Calculated properties

PBE0-D3(BJ)/SMD//B3LYP-D4 gives OH⁻ attack, with N(CH3)4⁺ present, on the B-O bond of the BSG cluster B(OH)F-OSi(OH)3 in water (3 extra explicit H2O, [preassociated etchant] = 1 M, associative mechanism) (remark: this method missed its lab check) an overall free-energy barrier ΔG‡ (25 °C, largest climb from the reactants or any earlier minimum) of 59.6 kJ mol⁻¹ and a log₁₀(k_TST/s⁻¹) per bond (25 °C, [preassociated etchant] = 1 M) of 2.4.
r²SCAN on HSE06 geometries predicts that the Si-F pair (Si_C–F_C) in 4H-silicon carbide (4H polytype, charge 0, spin 1/2, on the quasi-cubic site of C and the quasi-cubic site of C, about C1 symmetry, nucleus: Si with 4 Si at 2.17 to 2.21 Å, part of the defect, 3.51 Å from the atom with the most spin) (remark: the isotropic part lacks core polarization) has an isotropic hyperfine interaction with the ²⁹Si nucleus of -14.9 MHz and a ²⁹Si anisotropic HFCC A_aniso (A∥ = A_iso + 2A_aniso) of -2.08 MHz.
optB88-vdW//rev-vdW-DF2 predicts that the HCOOH* → HCOO* + H* step on rhodium(111) carrying 2.5 preadsorbed N,N'-dimethylacetamidinate (Me-amd) ligands per nm² (1.57 nm² cell, Me-amd: N,N'-dimethylacetamidinate) (remark: the same calculation in rev-vdW-DF2 missed its lab check on clean surfaces' barriers; the clean surface's value is doubtful; the clean surface's cell may differ in width) has a change in apparent activation energy relative to the clean surface, both measured from the gas phase of -0.19 eV.
HSE06 on r²SCAN geometries gives an O atom (bonded to 3 In; 3.49 Å from the defect) at interstitial H (charge -1; as a hydroxyl; nearest metals Ga at 2.4 Å, Ga at 2.5 Å, In at 2.6 Å, In at 2.9 Å and Ga at 3.3 Å) in amorphous multicomponent oxide with In, Ga and Zn cations in a mole ratio of 3:2:1 (remark: such values missed their lab check; a learned potential made the glass; metals trap two of the electrons, and in HSE06 such forms are almost never as stable as charge +1) a ¹⁷O quadrupolar coupling constant C_Q of 6.27 MHz.
r²SCAN+rVV10 gives a Pca2_1 Hf0.5Zr0.5O2(001) ferroelectric capacitor with Si-terminated CoSi2(001) electrodes under short-circuit boundary conditions (8 cation planes thick, ordered alloy, fluorite-type CoSi2 strained to fit the film, abrupt single-domain model, polarization counted from cubic fluorite, with 1/2 O added and 1/2 H added for each outermost cation at its top interface, polarized away from the top interface, planes counted from the interface that the polarization points away from) (remark: not checked against measurements; the electrode is strained by up to 5.1%; an electrode reconstructed) a local density of states at the Fermi energy in cation plane 1 of 0.012 per eV per cation, a local density of states at the Fermi energy in cation plane 2 of 0.0010 per eV per cation, a local density of states at the Fermi energy in cation plane 3 of 6.2e-05 per eV per cation, a local density of states at the Fermi energy in cation plane 4 of 6e-06 per eV per cation, a local density of states at the Fermi energy in cation plane 5 of 4.1e-05 per eV per cation and a local density of states at the Fermi energy in cation plane 6 of 0.00051 per eV per cation.
r²SCAN+rVV10 with PBEsol's Born charges and ε∞ gives Ruddlesden-Popper Sr5Ti4O13 with 2 Pb for Sr in 2 formula units (lowest arrangement found, stress-free, space group P-1, the ideal Ruddlesden-Popper cell's axes a ≤ b, single domain at 0 K and fixed strain) (remark: this method missed its lab check) an effective k value along a over ±1 MV/cm of 166, an a-axis polarisation induced by a field of 1 MV/cm of 14.57 μC cm⁻² and an energy-storage density W at E = 1 MV/cm (E ∥ a) of 5.51 J/cm³.
r²SCAN+rVV10 predicts that the reaction Bi(CH3)3(g) → Bi(CH3)2* + CH3* (dissociative adsorption; Bi(CH3)2 goes to the In atom and CH3 to the P atom) at the two atoms of one dimer (bare In and bare P) on clean mixed-dimer 2×4 reconstruction of InP(001) (cell area 2.77 nm²) (remark: not checked against measurements) has a reactant adsorption energy (negative if bound) of -0.62 eV and a reaction energy ΔE (separated reactants → product) of -1.34 eV.
PBE0-D3(BJ) on a saddle from the learned potential OrbMol-v2 predicts that the gas-phase silylation TaH3Cp2 + SiH4 → TaH2(SiH3)Cp2 + H2 (remark: not checked against measurements; DFT didn't confirm this saddle) has an electronic energy of the singlet transition state relative to the separated reactants of 123.2 kJ mol⁻¹.